Simulation summary

[r²SCAN] MnPtSb6 in C2/m: ρ_calc = 7.64 g/cm³, E_compound − E_competing phases = 47 meV per atom, atomization energy per atom = 3.23 eV atom⁻¹, electronic density of states at the Fermi level N(E_F) = 0.40 per eV per atom